compound, method, Pd z-coordinate relative to the top atoms of the clean slab (positive towards vacuum) [Å], Pd offset from the lattice site [Å], shortest Pd–Al distance [Å], Bader charge on Pd [e], maximal displacement magnitude among host atoms [Å]
"Pd-doped Al(111) (one substitutional dopant, site 4.7 Å below the surface)", rev-vdW-DF2, -4.81, 0.11, 2.80, -1.63, 0.17